Simulation summary

K5H4Cl in R-3m by r2SCAN -> 3p-projected electron count per K site in the occupied bands 6.0, occupied K 3p band centre relative to the VBM -12.81 eV, 1s-projected electron count per H site in the occupied bands 1.6, occupied H 1s band centre relative to the VBM -0.22 eV, 3p-projected electron count per Cl site in the occupied bands 5.8, occupied Cl 3p band centre relative to the VBM -2.29 eV
Th2OsAg in P21/m by r2SCAN -> average Th Bader charge 1.50 e, average Os Bader charge -1.94 e, average Ag Bader charge -1.06 e
Sn$_2$Mn$_3$Co$_3$O$_{16}$ in #8 by r2SCAN+U -> bulk modulus B 147 GPa
β-MoB in Cmcm by r2SCAN -> volume-normalized absorption cross section of a small nanosphere in water (400–700 nm) 16 μm²/μm³, volume-normalized absorption cross section of a small nanosphere in water (700–1350 nm) 3.5 μm²/μm³
La$_3$PI$_3$ in #214 by r2SCAN+rVV10 -> 5d-projected electron count per La site in the occupied bands 2.2, centroid of the occupied La 5d PDOS (E$_F$ = 0) -2.87 eV, 4f-projected electron count per La site in the occupied bands 0.2, centroid of the occupied La 4f PDOS (E$_F$ = 0) -2.52 eV, 3p-projected electron count per P site in the occupied bands 3.6, centroid of the occupied P 3p PDOS (E$_F$ = 0) -3.01 eV
MgMnSc4S8 in R3m by r2SCAN -> effective mass of holes in the a–b plane 11 m_e, hole mass parallel to the c-axis 37 m_e
U$_2$AcK$_3$O$_9$ in #164 by r2SCAN -> VB1–VB2 splitting 0.00 eV
InRhMg$_6$ in #166 by r2SCAN -> spectral reflectance R(λ) at 450 nm 66 %, spectral reflectance R(λ) at 550 nm 66 %, spectral reflectance R(λ) at 633 nm 71 %, spectral reflectance R(λ) at 650 nm 71 %
In$_5$Mg$_3$Ba$_2$ in #115 by r2SCAN -> dip position in the reflection spectrum 440 nm, reflectance R(λ$_{dip}$) 53 %
VAuO$_4$ in #9 by r2SCAN+rVV10 shifted to the HSE06 gap -> photon energy at which the direct absorption coefficient reaches 1 μm⁻¹ 3.24 eV, theoretical onset–gap separation (E$_{onset}$ − E$_{gap}$) 0.24 eV, photon energy at which the direct absorption coefficient reaches 10 μm⁻¹ 3.33 eV, direct contribution to the absorption coefficient at 589 nm 0.00 per μm, ideal PCE at 0.5 μm absorber thickness (direct transitions only) 2.4 %
AuZrSc$_2$N in #123 by r2SCAN -> dip position in the reflection spectrum 720 nm, reflectance R(λ$_{dip}$) 39 %
AgMnCaP in #129 by r2SCAN -> resistivity × MFP, worst axis 34.3 ×10⁻¹⁶ Ω m²
Ta2Ni9Ir in P-1 by r2SCAN -> resistivity × MFP, worst axis 16.2 ×10⁻¹⁶ Ω m²
Al$_2$AuNi$_3$ in #123 by r2SCAN -> mean Ni Bader volume 15.3 Å3, mean Au Bader volume 17.6 Å3, mean Al Bader volume 5.6 Å3
Ga$_2$Cu$_2$MgSc in #164 by r2SCAN -> mean Sc Bader volume 11.1 Å3, mean Mg Bader volume 6.1 Å3, mean Cu Bader volume 18.6 Å3, mean Ga Bader volume 20.8 Å3
BaYb2NiO5 in Immm by HSE06 -> largest sphere-integrated Ni moment magnitude 1.62 Bohr magnetons, largest sphere-integrated Yb moment magnitude 0.98 Bohr magnetons
La3Mg3Ir2Pt in P-62m by r2SCAN -> volume-normalized absorption cross section of a small nanosphere in water (400–700 nm) 17 μm²/μm³, volume-normalized absorption cross section of a small nanosphere in water (700–1350 nm) 5.2 μm²/μm³
Cr$_2$Na$_3$SbTe$_6$ in #12 by r2SCAN+rVV10 -> electron density-of-states effective mass 0.52 m_e, effective density of states in the conduction band at room temperature 9.4e+18 per cm³, energy difference from the first conduction band to the next with the same spin 0.12 eV, energy offset to the CBM of the other spin channel 1.21 eV, hole effective mass 1.0 m_e, valence band DOS mass 1.1 m_e
FrMn(HSO$_4$)(SO$_4$)·2H$_2$O in #1 by r2SCAN+U -> m$_h$ at 4° to [100] 2.8 m_e, m$_h$* (19° from b*) 28 m_e
La4SbPSe2 in P2/m by r2SCAN+rVV10 -> principal EFG component V$_{zz}$ at the Sb site 1.48 ×10²¹ V/m², Sb-site field-gradient asymmetry parameter 0.36, magnitude of the Sb quadrupole coupling constant 19.4 MHz, maximum antimony nuclear quadrupole resonance (NQR) frequency 5.69 MHz, principal EFG component V$_{zz}$ at the P site 0.46 ×10²¹ V/m², P-site field-gradient asymmetry parameter 0.23
Y2Sc4Al3N3 in C2/c by r2SCAN -> average Y Bader charge 1.67 e, average Sc Bader charge 1.58 e, average Al Bader charge -1.24 e, average N Bader charge -1.97 e
InBiS$_2$ in #160 by r2SCAN+rVV10 -> theoretical direct gap E$_g$,dir with spin-orbit coupling included 0.19 eV
C$_{20}$H$_{12}$Cl$_2$N$_2$ in #2 by r2SCAN+rVV10 -> VB1–VB2 splitting 0.03 eV
HgO2 in C2/m by r2SCAN+rVV10 -> m$_h$* (∥ b) 0.63 m_e, effective hole mass 10° away from the [101] direction 0.89 m_e, effective hole mass 2° away from the [10$\bar{1}$] direction 6.0 m_e
C2H12Br4HgN2O in P21/m by r2SCAN+rVV10 -> average N Bader charge -1.13 e, average H Bader charge 0.37 e, average Hg Bader charge 0.70 e, average C Bader charge 0.28 e, average O Bader charge -1.22 e, average Br Bader charge -0.56 e
RuLaSi$_2$ in #11 by r2SCAN -> bulk modulus B 125 GPa
GaAu$_2$MgSr in #119 by r2SCAN -> spectral width of the hyperbolic regime 0.00 eV, absorptive part ε$_2$ of the interband dielectric function averaged from 800 to 2500 nm 39
SrLaZn4 in Imm2 by r2SCAN -> volume-normalized absorption cross section of a small nanosphere in water (400–700 nm) 25 μm²/μm³, volume-normalized absorption cross section of a small nanosphere in water (700–1350 nm) 4.5 μm²/μm³
La2Au2In in P4/mbm by r2SCAN -> E$_f$ -0.90 eV per atom
CaSHI in #186 by HSE06 -> theoretical minimum direct band gap 5.10 eV, theoretical electronic band gap E$_g$ with SOC included 4.45 eV, theoretical direct gap E$_g$,dir with spin-orbit coupling included 4.93 eV
CrPaF6 in I4/mmm by r2SCAN+U shifted to the HSE06 gap -> refractive index n (λ → ∞) 1.46, optical permittivity ε$_{opt}$ 2.13, 589 nm refractive index 1.48, zero-frequency electronic birefringence Δn(0) 0.059, birefringence Δn at 589 nm 0.076, Abbe number 27
thulium cobalt boride TmCo₄B₄ in P4₂/nmc, #137 by r2SCAN -> magnitude of the B quadrupole coupling constant 0.545 MHz, maximum boron nuclear quadrupole resonance (NQR) frequency 0.282 MHz